Calculated properties

- corundum (Al2O3), substitutional Au impurity at the Al site (Au_{Al}), overall spin moment 1 μB when the defect charge is -1, 0 μB when it is -2: HSE06 (remark: such values missed their lab check) emission width at 0 K (electron capture at charge -1) 0.61 eV, emission width at 0 K (hole capture at charge -2) 0.55 eV
- Hf1 O4 Zr1 (Pc, no. 7), pair made of a substitutional Sr impurity at the Hf site and a substitutional N impurity at the O site (Sr_{Hf}–N_{O}), polar orthorhombic phase, Hf and Zr in alternate (001) planes, charge +2, spin 1/2, on the O site with 2 Hf and 1 Zr at a mean 2.11 Å, about C1 symmetry, nucleus: Sr with 7 O at 2.26 to 2.79 Å and 1 N at 2.53 Å, part of the defect, 2.53 Å from the atom with the most spin: PBEsol on HSE06 geometries (remark: the isotropic part lacks core polarization) isotropic ⁸⁷Sr hyperfine coupling a 1.25 MHz, axial ⁸⁷Sr hyperfine coupling b (A∥ = a + 2b) -0.58 MHz
- reaction SiH2I2* → SiHI2* + H* on Si-terminated IrSi(011) (axes b < a < c) precovered with 8.9 Cl per nm², slab area 1.57 × 10⁻¹⁴ cm² per cell: harmonic transition-state theory on r²SCAN+rVV10//rev-vdW-DF2 (remark: the same calculation in rev-vdW-DF2 missed its lab check on clean surfaces' barriers; it may split as it lands; only an estimate, as no saddle converged) log10 of the forward rate constant in s⁻¹ (200 °C) 1.4, log10 of the forward rate constant in s⁻¹ (300 °C) 3.2, log10 of the forward rate constant in s⁻¹ (400 °C) 4.5
- a-In–Ga–Zn–O with cation ratio In:Ga:Zn = 2:1:2, O atom (bonded to 1 In, 1 Ga and 2 Zn; 2.51 Å from the defect) at an O vacancy with one H 2.9 Å away (charge -1; as H on metal; the missing O was bonded to 2 Ga and 1 Zn; the metals nearest to the vacant site are In at 2.1 Å, In at 2.1 Å, Zn at 2.2 Å, Zn at 3.3 Å and Ga at 3.4 Å): r2SCAN (remark: such values missed their lab check; a learned potential made the glass; it may ionize in a larger cell; metals trap two of the electrons, and in HSE06 such forms are almost never as stable as charge +1; includes a lasting rearrangement of the glass) quadrupole coupling C_Q of ¹⁷O 4.17 MHz, field-gradient asymmetry η 0.60
- 3C-SiC (F-43m) with V on 3.12% of the C sites (1.5×10²¹ cm⁻³), periodic array of neutral dopants, at the undoped r2SCAN lattice, site symmetry 3m, no spin-orbit coupling: HSE06 on r²SCAN geometries (remark: not checked against measurements; the valence band edge is ill-defined) shift on doping of the lowest level into which the valence band edge splits (majority spin) -0.332 eV, spectral weight of the lowest level into which the valence band edge splits (majority spin) 63 %, shift on doping of the second-lowest level into which the valence band edge splits (majority spin) 0.500 eV, spectral weight of the second-lowest level into which the valence band edge splits (majority spin) 24 %
- amorphous ternary oxide containing gallium and zinc in a mole ratio of 1 to 1, Ga atom (with a share of the trapped electrons; neighbours O at 1.87, 1.88 and 2.10 Å; nearest metal Zn at 2.62 Å; 1.49 Å from the defect) at an O vacancy (charge 0; the missing O was bonded to 1 Ga and 2 Zn; nearest metals Ga at 1.5 Å, Zn at 1.6 Å, Zn at 1.8 Å, Zn at 2.9 Å and Zn at 3.8 Å): r2SCAN (remark: such values missed their lab check; a learned potential made the glass; the sign means little, as η is near 1) quadrupole coupling C_Q of ⁷¹Ga 28.2 MHz, field-gradient asymmetry η 0.99
- SiH3SiH2SiH2* on Si-terminated Mo3Si(110) precovered by N(CH3)2* at 3.7 nm⁻², slab area 1.35 × 10⁻¹⁴ cm² per cell: RPBE//rev-vdW-DF2 (remark: the same calculation in rev-vdW-DF2 missed its lab check on clean surfaces; the layer rearranges into a higher form than its reference, and a lower one may exist; an adsorbate has partly split; the search may have missed a lower arrangement of the layer) change in adsorption energy from the clean surface (positive if weaker) 0.69 eV
- amorphous SiO2 with 4.1 OH/nm², reaction O-H* + O-SnBr3* → (O)2SnBr2* + HBr (later ligand exchange; following O-H* + SnBr4 → O-SnBr3* + HBr; the grafted Sn is bonded to one O of the surface), slab model with a 1.45 nm² lateral cell: transition-state theory on RPBE//r²SCAN+rVV10 (remark: r2SCAN+rVV10 missed its lab check on barriers; one patch of a glass that a learned potential made) log10 of the rate constant of crossing the barrier in s⁻¹ (100 °C) -4.4, log10 of the rate constant of crossing the barrier in s⁻¹ (200 °C) -0.9, log10 of the rate constant of crossing the barrier in s⁻¹ (300 °C) 1.4, log10 of the rate constant of crossing the barrier in s⁻¹ (400 °C) 3.0
- gas-phase dissociative ionization e⁻ + SeH(OSiMe3) → Se(OSiMe3)⁺ + H + 2 e⁻: CCSD(T)//ωB97X-D3(BJ) (remark: not checked against measurements) thermochemical threshold energy at 0 K 11.08 eV
- wet-etch step in which aqueous OH⁻ breaks the Si-Ge bond of the SiGe cluster model SiF3-Ge(SiH3)3, 3 additional explicit water molecules, 1 M etchant, associative mechanism: ωB97M-V/SMD//B3LYP-D4 (remark: this method missed its lab check; no saddle was found, so a constrained structure stands in for it) electronic energy of the first transition state relative to the separated reactants (Si-O forms and H transfer) -27.8 kJ/mol
- amorphous HfO2 on single-layer WS2, Hf atom (bonded to 5 O at 1.90 to 2.12 Å; 2.2 Å from the defect's centre; 5.2 Å into the amorphous HfO2 from the interface) at an O vacancy (charge +2; 3.2 Å into the amorphous HfO2 from the interface) in a stack: r²SCAN ΔSCF on HSE06+D3(BJ) geometries (remark: atoms' shifts narrowly missed their lab check; one small model of the interface; the frozen core made Hf's shifts 21% too large in test molecules) core-level Hf 4f binding-energy shift (relative to the same atom without the defect) 0.77 eV
- HCOOH* → COOH* + H* on Rh(211) at a MeCp precoverage of 1.7 nm⁻², slab area 1.78 × 10⁻¹⁴ cm² per cell: r²SCAN+rVV10//rev-vdW-DF2 (remark: not checked against measurements; the layer has a lower arrangement that the search missed; the slab's lower magnetic state isn't used) reaction energy (each species adsorbed separately) -0.85 eV
- clean (-111)-oriented monoclinic HfO2 surface, surface O atom (bonded to 3 Hf, and to Si of the adsorbate; 0.5 Å below the adsorbate-free surface's top heavy atom) beside intact adsorbed Si(OEt)4, adsorbate coverage of 0.76 per nm²: r²SCAN on r²SCAN+rVV10 geometries Bader charge of O (ground state) -1.47 e, Bader charge of O (with the core hole, counting its charge) -0.88 e
- Hf (P6_3/mmc, no. 194), B interstitial defect (B_{i}), energetically preferred site, B with 6 neighboring Hf: r2SCAN (remark: rough, from a coarse k-mesh) relaxation volume 10.7 Å³
- amorphous In-Ga-Zn oxide (In:Ga:Zn = 2:1:1), interstitial H (charge 0; as H on metal; nearest metals Zn at 1.8 Å, Zn at 1.9 Å, In at 2.0 Å, Zn at 2.4 Å and Ga at 3.2 Å): HSE06 (remark: not checked against measurements; a learned potential made the glass) energy relative to the mean of the two neighbouring charge states (positive if this form is never stable, counting only the hydride at -1) 2.26 eV
- layered hexagonal (held flat) GaN with In on 8.33% of the cation sites, clamped to the wurtzite phase's (0001) plane at +1% biaxial strain, one quasi-random Ga44In4N48 cell: r2SCAN (remark: not checked against measurements) energy relative to the wurtzite film 513.1 meV per formula unit
- amorphous Ga2O3, O atom (bonded to 3 Ga; 3.91 Å from the defect) at interstitial H (charge -1; as a hydroxyl; nearest metals Ga at 2.4 Å, Ga at 2.5 Å, Ga at 2.8 Å, Ga at 3.0 Å and Ga at 3.0 Å): HSE06 on r²SCAN geometries (remark: such values missed their lab check; a learned potential made the glass; metals trap two of the electrons; includes a lasting rearrangement of the glass) quadrupole coupling C_Q of ¹⁷O 6.26 MHz
- B1 N1 (F-43m, no. 216), substitutional Cr impurity at the B site (Cr_{B}), charge 0, spin 3/2, about C2v symmetry, nucleus: N with 3 B at 1.53 Å and 1 Cr at 1.82 Å, 1.82 Å from the atom with the most spin, mean of 2 alike: PBEsol on HSE06 geometries isotropic ¹⁴N hyperfine coupling a -3.14 MHz, axial ¹⁴N hyperfine coupling b (A∥ = a + 2b) -0.63 MHz, quadrupole coupling eQVzz/h of ¹⁴N -0.82 MHz, net spin on the atom (in its Voronoi cell) 0.020 electrons
- amorphous ternary oxide containing indium and zinc in a mole ratio of 2 to 1, O atom (bonded to 3 In and 1 Zn; 2.84 Å from the defect) at an O vacancy holding one H (charge +1; as H on metal; the missing O was bonded to 2 In and 1 Zn; nearest metals Zn at 1.8 Å, In at 2.1 Å, In at 2.6 Å, In at 3.7 Å and Zn at 3.8 Å): LAK on r²SCAN geometries (remark: such values missed their lab check; a learned potential made the glass; includes a lasting rearrangement of the glass) quadrupole coupling C_Q of ¹⁷O 1.58 MHz
- cubic AlP, substitutional Sc impurity at the Al site (Sc_{Al}): HSE06 distance from the Sc atom to its nearest neighbour, P (charge 0) 2.48 Å, displacement of the Sc atom from the lattice site (charge 0) 0.08 Å
- gas-phase dissociation Ti(CH2Ph)Cl3 → Ti(CH2Ph)Cl2 + Cl: r²SCAN-D4//ωB97X-D3(BJ) (remark: not checked against measurements) bond dissociation energy at 0 K 4.12 eV
- H_i near the interface between amorphous Al2O3 and β-Ga2O3(-201), 0.2 Å into the β-Ga2O3 from interface 1, bonded to 1 O at charge +1, bonded to 3 Al at charge -1: HISS (remark: one site in one model; includes a wider rearrangement of the stack; not converged with the cell's size; the same calculation in HSE06 missed its lab check) transition level above valence band of β-Ga2O3 (+1/-1) 5.00 eV
- gallium at the coincidence-lattice interface between the (001) faces of Mo and TiN, solute coverage 1 atom per 0.79 nm², 8:9 coincidence cell, 45° rotation, TiN strained -0.7% and -0.7%: RPBE (remark: the same calculation in r2SCAN missed its lab check; an idealized interface, with no sites tried inside the TiN) Rice-Wang change in the work of separation per solute atom (negative if embrittling) (solute on the Mo fracture surface) -0.34 eV
- uncoated RuAl(110) substrate, ordered monolayer of the carboxylic acid C13H23F3O2 (R-COOH → RCOO* + ½ H2, R = 12,12,12-trifluorododecyl): BEEF-vdW on rev-vdW-DF2 geometries (remark: this kind of calculation missed its lab check; r2SCAN+rVV10's magnetism here may be an artefact) packing density with the lowest energy per molecule (out of 3.19 and 3.99) 3.99 molecules/nm²